Simulation summary

compound	symmetry	system	theory	remark	result
N2H4 adsorbed on Ir(211) precovered with 9.1 NH per nm²	-	1.09 nm² cell	rev-vdW-DF2	-	minimum bond length from adsorbed-species nitrogen to surface iridium 2.15 Å; intra-adsorbate N–H bond length 1.03 Å; N–N bond distance in the adsorbate 1.45 Å
Si(100)-(2×1), with one NH2 and one H on each dimer, and every NH2 on the same side of the row	-	surface N atom (bonded to 2 H and Si, and to Al of the adsorbate; donating an H bond to N; 0.1 Å below the adsorbate-free surface's top heavy atom) beside intact adsorbed AlEt3, coverage 0.85 per nm²	PBEsol ΔSCF on r2SCAN+rVV10 geometries	its lab check passed, but had no case like this	N 1s binding energy (referenced to the vacuum level of the adsorbate-free surface, calibrated to one measured line) 403.09 eV
a-SiO₂ with 2.1 OSiMe3/nm² and 2.1 OH/nm²	-	C atom (in C5H10O2; bonded to 3 H and C; one of 3 alike) of reacted tBuCOOH (turned into C6H13O2 (with CH3 from the slab, on Si)), surface coverage 0.69 nm⁻²	PBEsol ΔSCF on r2SCAN+rVV10 geometries	not checked against measurements; one small patch, and a learned potential made the glass; the surface is metastable, as it has a lower form; other products may be lower	core-level C 1s binding-energy shift (relative to C bonded to 3 H and C in gaseous tBuCOOH, a mean over 3 such atoms) -1.30 eV
Al-site Ga near the a-Al₂O₃/a-InGaZn₄O₇ interface	-	d = 1.8 Å from interface 2 into a-Al₂O₃, local coordination 5 × O	HSE	one site in one model	total spin magnetization in charge state +2 0.00 μ_B; length of the shortest bond formed by the Ga atom, with O, charge state +2 1.826 Å; IAO charge on the gallium atom (q = +2) 1.10 e
interstitial hydrogen in low-density amorphous InGaZnO₄ (5.24 g/cm³)	-	168-atom model no. 8, E_F = E_CBM, chemical potential from ½H₂	DD-PBE0	a learned potential made the glass; the activation energy is too high, to judge by measurements	E_form,min + E_mig (long-range), charge +1 0.89 eV
bond-breaking step SiH(CH₃)₃* → Si(CH₃)₃* + H* on oxygen-precovered ruthenium (0001), 9.8 O nm⁻²	-	slab area 1.02 × 10⁻¹⁴ cm² per cell	optB88-vdW//rev-vdW-DF2	the same calculation in rev-vdW-DF2 missed its lab check on clean surfaces' barriers	forward barrier E_a,fwd, referenced to the adsorbed reactant 0.37 eV
hydroxylated h-La₂O₃(0001) (10.0 OH nm⁻²)	-	band of the O-H stretch of hydrogen-bonded OH bonded to two La (one mode per cell) at the reacting site before the step O-H* + MoO2Cl2 → O-MoO2Cl* + HCl, computational cell 1.2 nm² in area	r2SCAN+rVV10	not checked against measurements; one of several forms of this termination	absolute IR intensity A per cell (E-field perpendicular to the surface) 5.1 km/mol
reaction SiH3CH3* → CH3* + SiH3* on Si-terminated PtSi(011) (axes b < a < c) precovered with 17.7 Pt per nm²	-	slab area 1.58 × 10⁻¹⁴ cm² per cell	harmonic transition-state theory on rev-vdW-DF2	this method missed its lab check on clean surfaces' barriers; a bond is so stretched that an adsorbate may be little more than its pieces; only an estimate, as no saddle converged	log10(k_rev/s⁻¹) at 300 °C, per site at unit coverages -4.6
baddeleyite (zirconium oxide)	-	aluminum substitutional on zirconium paired with interstitial hydrogen, charge -1, spin 1/2, about C1 symmetry, nucleus: Zr with 7 O at 2.08 to 2.25 Å, 3.31 Å from the atom with the most spin	r2SCAN on HSE06 geometries	this charge is never the stable one	Voronoi spin population of the atom 0.121 electrons
amorphous In-Ga-Zn oxide (In:Ga:Zn = 10:1:1)	-	In atom (with a share of the trapped electrons; neighbours O at 2.15, 2.20, 2.28 and 2.33 Å; nearest metal Ga at 2.78 Å; 1.67 Å from the defect) at an O vacancy (charge 0; the missing O was bonded to 2 In and 1 Ga; nearest metals In at 1.7 Å, Ga at 1.8 Å, In at 2.6 Å, Zn at 3.7 Å and Ga at 3.8 Å)	LAK ΔSCF on r2SCAN geometries	not checked against measurements; a learned potential made the glass	In 3d XPS binding energy shift vs. the mean over In atoms in the defect-free film 0.29 eV
reaction Cu(P(CH3)3)(Cp)* → Cu(Cp)* + P(CH3)3* on Al-terminated θ-CuAl2(001) precovered with 15.9 Al per nm²	-	slab area 1.83 × 10⁻¹⁴ cm² per cell	optB88-vdW//rev-vdW-DF2	the same calculation in rev-vdW-DF2 missed its lab check on clean surfaces' barriers; an adsorbed state may be short-lived	forward barrier E_a,fwd, referenced to the adsorbed reactant 0.38 eV
one S atom on free-standing graphene with one divacancy (V2)	-	-	r2SCAN+rVV10	barely checked against measurements	energy relative to an adatom on the pristine sheet, at its deepest site -5.54 eV
bare diamond(100), with symmetric dimers (2×1)	-	surface C atom (bonded to 3 C, and to C of the adsorbate; 0.1 Å above the adsorbate-free surface's top heavy atom) beside intact adsorbed acetic acid, coverage 0.99 per nm²	HSE06 ΔSCF on r2SCAN+rVV10 geometries	a lower magnetic state wasn't used; at best metastable, as a reacted form is lower	C 1s binding energy (referenced to the vacuum level of the adsorbate-free surface, calibrated to one measured line) 290.44 eV; C 1s chemical shift referenced to the substrate's own C 1s line -0.56 eV
CH₂CH* → C₂H₂* + H* on the Al-terminated Ni₂Al₃(10-11) surface	-	-	RPBE//rev-vdW-DF2	not checked against measurements	energy change of the surface reaction, each species adsorbed on its own -0.31 eV
F on O's site in amorphous Ga-Zn oxide (Ga:Zn = 5:1)	-	at an O site originally bonded to Ga at 1.81 Å, Ga at 1.84 Å, Zn at 2.08 Å	HISS	a learned potential made the glass; not checked against measurements; one site in one model	Fermi level, counted upwards from the conduction band minimum, at which the ion takes two electrons and parts into a neutral O vacancy and a distant ion (charge +1) -0.64 eV
amorphous In-Zn oxide (In:Zn = 5:1)	-	O atom (neighbours In at 2.07 Å (which has 5 O), In at 2.13 Å (5 O), In at 2.13 Å (5 O), In at 2.22 Å (5 O)), defect-free, quenched sample 7, 1 eV broadening, energy scale calibrated to ZnO's measured peak	r2SCAN with half a core hole	not checked against measurements; a learned potential made the glass	X-ray absorption cross-section σ at O K-edge peak 1 of 3 1.11 Mb; O K-edge XAS peak cross-section (peak 2 of 3) 0.75 Mb; O K-edge XANES peak cross-section (peak 3 of 3) 0.96 Mb
wurtzite gallium(III) nitride	-	boron substitutional on gallium paired with a lithium substitutional on gallium, μ_tot(q = +1) = 1 μB, μ_tot(q = 0) = 0 μB, q = +1 in a metastable atomic configuration	DD-r2SCAN	the same atoms are lower as another defect	donor level (+/0) above E_v 0.58 eV; donor level (+/0) below E_c 3.11 eV
polar Pca2₁ ZrO₂ containing Zn on 3.12% of cation sites together with compensating O-site vacancies on 1.56% of O sites	-	Zr₃₁ZnO₆₃ SQS (one configuration), (001) film strained biaxially by 0%, collective polarization reversal, o-t-o path	r2SCAN+rVV10	-	average anion displacement relative to the cations 0.536 Å; effective charge per anion over the polarisation reversal path -1.97 e
ordered Hf₀.₅Zr₀.₅O₂	Pc	carbon substitutional on oxygen paired with a silicon substitutional on hafnium, polar orthorhombic phase, Hf and Zr in alternate (001) planes, charge +1, spin 1/2, on the O site with 2 Hf and 1 Zr at a mean 2.11 Å, about C1 symmetry, nucleus: Si with 3 O at 1.65 to 1.70 Å and 1 C at 1.85 Å, part of the defect, 1.85 Å from the atom with the most spin	HSE	the isotropic part lacks core polarization	isotropic part of the ²⁹Si hyperfine tensor 45.3 MHz; ²⁹Si anisotropic hyperfine parameter b (with A∥ = a + 2b) -2.98 MHz
CH₂CO* → CH₂C* + O* on Rh(100)	-	-	optB88-vdW//rev-vdW-DF2	the same calculation in rev-vdW-DF2 missed its lab check	forward barrier E_a,fwd, referenced to the adsorbed reactant 1.16 eV; energy of the activated complex relative to the reactant in the gas phase -1.05 eV
non-crystalline In–Ga–Zn oxide with [In]:[Ga]:[Zn] = 4:2:3	-	O atom (bonded to 1 In, 2 Ga and 1 Zn; 3.40 Å from the defect) at an O vacancy holding one H (charge -1; as H on metal; the missing O was bonded to 2 In and 1 Ga; nearest metals In at 1.8 Å, In at 1.8 Å, Ga at 2.1 Å, In at 3.1 Å and Ga at 3.2 Å)	HSE06 on r2SCAN geometries	such values missed their lab check; a learned potential made the glass; it may ionize in a larger cell; metals trap two of the electrons, and in HSE06 such forms are almost never as stable as charge +1	¹⁷O quadrupolar coupling constant C_Q 2.07 MHz
4H-SiC(0001) surface with one OH bonded to each topmost Si atom	-	F atom (in F5W; bonded to W) of the adsorbed product of the step O-H* + WF6 → O-WF5* + HF, surface coverage 1.02 nm⁻²	r2SCAN ΔSCF on r2SCAN+rVV10 geometries	not checked against measurements; an idealized termination; the product may have lower forms	initial-state contribution to the F 1s core-level shift relative to F bonded to W in gas-phase WF₆ -1.80 eV
SnF₄(001)	-	reaction Sn* + 4 F* + 3 H2(g) → Sn vacancy + SnH3F(g) + 3 HF(g) at a top Sn atom (originally bonded to 6 F), periodic surface cell, 1.65 nm² in area	ωB97M-V//r2SCAN+rVV10	r2SCAN+rVV10 missed its lab check on which materials etch	overall reaction energy per atom removed 5.02 eV
pristine RuAl(110)	-	ordered monolayer of the sulfonic acid C18H38O3S (R-SO3H → RSO3* + ½ H2, R = octadecyl)	optB88-vdW on rev-vdW-DF2 geometries	this kind of calculation missed its lab check; r2SCAN+rVV10's magnetism here may be an artefact	surface density that minimises the energy per molecule, of the two values 3.19 and 3.99 3.99 molecules/nm²